Computed values

* cubic thallium protactinium oxide TlPaO3 in Pm-3m, #221: r2SCAN meta-GGA formation energy -2.96 eV/atom
* trigonal Ti-W compound Ti2W in P-3m1, #164: r2SCAN meta-GGA formation energy 0.01 eV/atom
* monoclinic SbB3O6 in C2, #5: r2SCAN meta-GGA formation energy -2.29 eV/atom
* rhombohedral gold indium oxide AuInO2 in R-3m, #166: r2SCAN meta-GGA formation energy -1.17 eV/atom
* tetragonal BaNi2As2 in I4/mmm: r2SCAN meta-GGA formation energy -0.75 eV/atom
* hexagonal Nb-Mn-Al compound Nb2Mn3Al in P6_3/mmc, #194: r2SCAN meta-GGA formation energy -0.19 eV/atom
* tetragonal magnesium cadmium selenide Mg2Cd3Se5 in I-4m2, #119: r2SCAN+rVV10 formation energy -1.01 eV/atom
* monoclinic strontium manganese molybdenum oxide Sr2MnMoO6 in P2_1/c, #14: r2SCAN meta-GGA formation energy -2.68 eV/atom